When ScGa(CN2)3 (P-6c2) is calculated with r²SCAN, the electronic permittivity by r2SCAN is 4.10. When Ac$_{2}$ThO$_{4}$Te (P4/mmm) is calculated with r²SCAN, the electronic permittivity by r2SCAN is 5.37.